DFT results

[BLYP] silicon ditelluride (SiTe2), Sb incorporated on the Si sublattice (Sb(Si)) in a sheet, substitution level 1/8 (remark: doubtful: it includes the strain energy of another functional's geometry): substitution energy = 0.55 eV
[HSE06] Ta2GaC MAX phase in P63/mmc, No. 194, Zn incorporated on the Ga sublattice (Zn(Ga)), substitution level 1/8: substitution energy = 0.43 eV
[MACE-MPA-0 (machine-learned potential)] GaAlPSb in Pm, No. 6, Zn incorporated on the Al sublattice (Zn(Al)) (site 1 of 3), substitution level 1/12: substitution energy = 0.37 eV
[HSE06] Ga5P2As2Sb in C2, No. 5, In incorporated on the Ga sublattice (In(Ga)) (next to 2 As and 2 P), substitution level 1/15 (remark: doubtful: it includes the strain energy of another functional's geometry): substitution energy = 0.30 eV
[r²SCAN+D3(BJ)] Cs2MoF6 in P-3m1, Ba substituting for Cs, 1 in 6 (remark: doubtful: it includes the strain energy of another functional's geometry): substitution energy = -2.42 eV
[r²SCAN+rVV10] Sr2TlSbO6 in R-3, Ge substituting for Tl, 1 in 4: substitution energy = -1.84 eV
[optB88-vdW] PdCo2NiGe2 (palladium cobalt nickel germanide) in P3m1, No. 156, Mn incorporated on the Ni sublattice (Mn(Ni)), substitution level 1/6 (remark: doubtful: it includes the strain energy of another functional's geometry): substitution energy = 0.61 eV
[PBEsol] ZrO2 in Pca21, Y substituting for Zr, 1 in 8: substitution energy = 2.20 eV
[MS-PBEl] Ta-Cr compound TaCr2 in Fd-3m, No. 227, Sn incorporated on the Ta sublattice (Sn(Ta)), substitution level 1/8: substitution energy = 0.37 eV
[MACE-MPA-0 (machine-learned potential)] Ru-Rh-Co-Al compound Ru2RhCo2Al5 in P1, No. 1, Pt incorporated on the Co sublattice (Pt(Co)) (14-fold site), substitution level 1/6: substitution energy = -1.10 eV
[HSE06] ScPd5Te (scandium palladium telluride) in P4/mmm, No. 123, I incorporated on the Te sublattice (I(Te)), substitution level 1/4: substitution energy = 1.55 eV
[HSE06+D3(BJ)] ZrMo2ReS8 (zirconium molybdenum rhenium sulfide) in Pmm2, No. 25, Bi incorporated on the Mo sublattice (Bi(Mo)) (site 2 of 2), substitution level 1/4: substitution energy = 4.61 eV